DFT results

formula; symmetry; functional; volume [Å³/atom]
Ba2BiScO6; Fm-3m; r2SCAN+rVV10; 14.6
PbB2O4; Ama2, No. 40; r2SCAN meta-GGA; 10.0